Crystal & Case & Functional & Remark & Harmonic wavenumber [cm-1] \\
\hline
α-cristobalite SiO$_2$(101) with a single-silanol density of 4.9 nm⁻² & band of the bend of OH bonded to Ru and Si (one mode per cell) at the reacting site before the step O-Ru(C5H5)* + HCOOH → O-Ru(O2CH)* + CpH (earlier: RuCp2 binds at O-H and loses Cp as CpH), 1.6 nm² per periodic cell & r2SCAN+rVV10 & such values missed their lab check in r2SCAN+rVV10 & 972 \\